| Crystal | Functional | Minimum bond length from adsorbed-species titanium to surface aluminum [Å] | d_min(Ti_ads-Ti_surf) [Å] | Minimum bond length from adsorbed-species carbon to surface aluminum [Å] | Minimum bond length from adsorbed-species chlorine to surface aluminum [Å] | d_Ti–C of the adsorbed species [Å] | C-C bond length of the adsorbed species [Å] |
|---|---|---|---|---|---|---|---|
| Ti(C2H4)Cl3 adsorbed on Al-terminated γ-TiAl(110) | rev-vdW-DF2 | 2.71 | 2.74 | 2.06 | 2.33 | 2.38 | 1.53 |